DFT results

transition-state theory on HSE06-D3(BJ)//r²SCAN+rVV10 gives the reaction C3H9Si* + H2 → C3H10Si + H* at a full inhibitor layer of (diethylamino)trimethylsilane (bound by SiMe3(NEt2) + H* → SiC3H9* + C4H11N; 2.7 per nm²) on a-Al2O3 (7.2 OH/nm²) (1.11 nm² cell, gas at 10 Pa) (remark: r2SCAN+rVV10 missed its lab check on layers' densities and losses; one patch of a glass that a learned potential made; the slab has a lower form; with estimated vibrations) a log10 k_fwd (k_fwd in s⁻¹, adsorbed reactant) at 250 °C of -11.0.